When TiCp(OMe)3 adsorbed on α-cristobalite SiO2(101) with 4.9 single silanols per nm² (coverage 0.61 per nm², intact) is calculated with r2SCAN+rVV10 (remark: this method missed its lab check), the electronic adsorption energy ΔE_ads, exothermic negative is -1.25 eV.